Calculated properties

formula; system; theory; remark; stable charge with the Fermi level at the VBM of In0.5Ga0.5As [e]; stable charge with the Fermi level at the CBM of In0.5Ga0.5As [e]
Ga dangling bond (backed by two As and one O) with Si in place of the Ga near the interface of Al2O3 on cation-terminated In0.5Ga0.5As(001); site in In0.5Ga0.5As, distance to interface 2 = 0.3 Å, lower (001) face terminated by cations, next to Al2O3; HSE; "one site in one model; shallow levels aren't counted"; 2; 1